DFT results

- reaction Rh(C2H4)2(acac)(g) → Rh(s) + 2 C2H4(g) + 3/2 C2H2(g) + 2 CO(g) + 2 H2(g), acac: acetylacetonate: ωB97M(2) with measured sublimation enthalpies (remark: the same calculation in ωB97M-V missed its lab check) reaction enthalpy at 298 K 5.31 eV
- the reaction RuF5(g) + 5/2 CH3CH(CH3)OH(g) → Ru(s) + 5/2 CH3C(CH3)O(g) + 5 HF(g): ωB97M-V with measured sublimation enthalpies (remark: this method missed its lab check) reaction enthalpy at 298 K -4.30 eV
- reaction Mo(acac)3(g) + 9/2 CH3CH2OH(g) → Mo(s) + 21/2 CH3CHO(g) + 3/2 C2H4(g), acac: acetylacetonate: ωB97M(2) with measured sublimation enthalpies (remark: the same calculation in ωB97M-V missed its lab check) reaction enthalpy at 298 K 6.17 eV
- reaction Ru(acac)2(CO)2(g) + 4/3 Al(CH3)3(g) → RuAl(s) + 1/3 Al(acac)(CH3)2(g) + 5/3 CH3CCC(CH3)O(g) + 17/6 CO(g) + 5/2 CH4(g) + 5/6 H2O(g), acac: acetylacetonate: ωB97M(2) with measured sublimation enthalpies and rev-vdW-DF2's formation energy of the solid (remark: the same calculation in ωB97M-V missed its lab check) reaction enthalpy at 298 K 2.42 eV
- conversion of 2 Ru(CO)$_5$ and 3 SiH$_3$N(CH$_3$)$_2$ gas molecules into one formula unit of solid Ru$_2$Si$_3$ plus 3 CH$_3$NCH$_2$, 10 CO and 6 H$_2$ in the gas phase: ωB97M-V with measured sublimation enthalpies and rev-vdW-DF2's formation energy of the solid (remark: this method missed its lab check) reaction enthalpy at 298 K 3.63 eV
- reaction Mo(N(CH3)2)4(g) + 2 SiH3N(CH3)2(g) → MoSi2(s) + 6 CH3NCH2(g) + 6 H2(g): CCSD(T) with measured sublimation enthalpies and rev-vdW-DF2's formation energy of the solid reaction enthalpy at 298 K 2.71 eV
- reaction Ni(tmeda)Cl2(g) + 4 SiH3Cl(g) → NiSi(s) + tmeda(g) + 3 SiCl2(g) + 6 H2(g), tmeda: tetramethylethylenediamine: ωB97M-V with measured sublimation enthalpies and rev-vdW-DF2's formation energy of the solid (remark: this method missed its lab check) reaction enthalpy at 298 K 2.60 eV
- reaction of gaseous Ta(CH$_3$O)$_5$ with 2/3 Si$_3$H$_8$(g) to give solid TaSi$_2$, 5 CO(g) and 61/6 H$_2$(g): ωB97M(2) with measured sublimation enthalpies and rev-vdW-DF2's formation energy of the solid (remark: the same calculation in ωB97M-V missed its lab check) reaction enthalpy at 298 K 6.97 eV
- reaction 1/2 [RhCl(PF3)2]2(g) + 2 AlI3(g) → RhAl(s) + AlClI2(g) + 2 PF3(g) + 2 I2(g): ωB97M(2) with measured sublimation enthalpies and rev-vdW-DF2's formation energy of the solid (remark: the same calculation in ωB97M-V missed its lab check) reaction enthalpy at 298 K 2.14 eV
- the reaction 9/2 [Cu(Me-amd)]2(g) + 9 [Al(CH3)2Cl]2(g) → Cu9Al4(s) + 9 Al(Me-amd)Cl2(g) + 5 Al(CH3)3(g) + 21 CH3(g), Me-amd: N,N'-dimethylacetamidinate: ωB97M-V with measured sublimation enthalpies and rev-vdW-DF2's formation energy of the solid (remark: this method missed its lab check) reaction enthalpy at 298 K 28.34 eV
- the reaction Ru(acac)2(CO)2(g) + 1/3 Si3H8(g) → RuSi(s) + 2 CH3CHO(g) + 2 C2H4(g) + 4 CO(g) + 1/3 H2(g), acac: acetylacetonate: CCSD(T) with measured sublimation enthalpies and rev-vdW-DF2's formation energy of the solid reaction enthalpy at 298 K 2.68 eV
- reaction 1/2 [RhCl(CO)2]2(g) + 4 SiH2Cl2(g) → RhSi(s) + 3 SiHCl3(g) + 2 CO(g) + 5/2 H2(g): ωB97M-V with measured sublimation enthalpies and rev-vdW-DF2's formation energy of the solid (remark: this method missed its lab check) reaction enthalpy at 298 K -2.15 eV
- reaction Ir(EtCp)(chd)(g) + 69/2 N2O(g) → Ir(s) + 13 CO2(g) + 69/2 N2(g) + 17/2 H2O(g), chd: 1,3-cyclohexadiene: CCSD(T) with measured sublimation enthalpies reaction enthalpy at 298 K -106.90 eV
- reaction Pt(CH3)3Cp(g) + SiH3N(CH3)2(g) → PtSi(s) + CpH(g) + CH3NCH2(g) + 3/2 C2H4(g) + 3 H2(g): CCSD(T) with measured sublimation enthalpies and rev-vdW-DF2's formation energy of the solid reaction enthalpy at 298 K -0.40 eV
- the reaction 2 Ni(iPr-dad)2(g) + SiHCl3(g) → Ni2Si(s) + 4 CH3CHCH2(g) + 4 CH3CN(g) + 4 C2H4(g) + 4 HCN(g) + 3 H2(g) + 3 HCl(g), iPr-dad: 1,4-diisopropyl-1,4-diazabutadiene: ωB97M-V with measured sublimation enthalpies and rev-vdW-DF2's formation energy of the solid (remark: this method missed its lab check) reaction enthalpy at 298 K 12.11 eV
- the reaction Ir(acac)3(g) + 5 AlH(CH3)2(g) → IrAl(s) + 4 AlH2(CH3)(g) + 3 CH2CCHCCH(g) + 6 CO(g) + 12 H2(g), acac: acetylacetonate: ωB97M-V with measured sublimation enthalpies and rev-vdW-DF2's formation energy of the solid (remark: this method missed its lab check) reaction enthalpy at 298 K 19.41 eV
- the reaction Ni(dmap)2(g) + 2 SiH3N(CH3)2(g) → NiSi2(s) + CH3N(CH3)CH2C(CH3)O(g) + CH3CHCH2(g) + 3 CH3NCH2(g) + 4 H2(g) + H2O(g), dmap: 1-dimethylamino-2-propoxide: ωB97M(2) with measured sublimation enthalpies and rev-vdW-DF2's formation energy of the solid (remark: the same calculation in ωB97M-V missed its lab check) reaction enthalpy at 298 K 3.53 eV
- reaction Co(acac)2(g) + SiCl4(g) + 3 H2(g) → CoSi(s) + 2 CH2CCHCCH(g) + 4 HCl(g) + 4 H2O(g), acac: acetylacetonate: ωB97M(2) with measured sublimation enthalpies and rev-vdW-DF2's formation energy of the solid (remark: the same calculation in ωB97M-V missed its lab check) reaction enthalpy at 298 K 9.04 eV
- reaction 7 Al(CH3CH(CH2)CH3)3(g) + TiCl4(g) → Al3Ti(s) + 4 Al(CH3CH(CH2)CH3)2Cl(g) + 13 CH3C(CH2)CH3(g) + 13/2 H2(g): CCSD(T) with measured sublimation enthalpies and rev-vdW-DF2's formation energy of the solid reaction enthalpy at 298 K 5.95 eV
- reaction 3 Ir(Me-amd)(CO)2(g) + 5/3 Si3H8(g) → Ir3Si5(s) + 3 CH3CHNCH3(g) + 3 HCN(g) + 6 CO(g) + 49/6 H2(g), Me-amd: N,N'-dimethylacetamidinate: CCSD(T) with measured sublimation enthalpies and rev-vdW-DF2's formation energy of the solid reaction enthalpy at 298 K -0.15 eV
- the reaction TiBr4(g) + 2 SiH4(g) → TiSi2(s) + 2 H2(g) + 4 HBr(g): ωB97M(2) with measured sublimation enthalpies and rev-vdW-DF2's formation energy of the solid (remark: the same calculation in ωB97M-V missed its lab check) reaction enthalpy at 298 K 2.33 eV
- reaction 7/6 [Al(N(CH3)2)3]2(g) + TiBr4(g) → TiAl(s) + 4/3 AlBr3(g) + 7/2 HN(CH3)2(g) + 7/2 CH3NCH2(g): ωB97M-V with measured sublimation enthalpies and rev-vdW-DF2's formation energy of the solid (remark: this method missed its lab check) reaction enthalpy at 298 K 7.24 eV
- reaction NiCl2(g) → Ni(s) + Cl2(g): CCSD(T) with measured sublimation enthalpies reaction enthalpy at 298 K 0.62 eV
- the reaction 5 Ni(EtCp)2(g) + 3 AlI3(g) → Ni5Al3(s) + 10 cyclo[C(CHCH3)CHCHCHCH](g) + 5 H2(g) + 9/2 I2(g): ωB97M-V with measured sublimation enthalpies and rev-vdW-DF2's formation energy of the solid (remark: this method missed its lab check) reaction enthalpy at 298 K 12.50 eV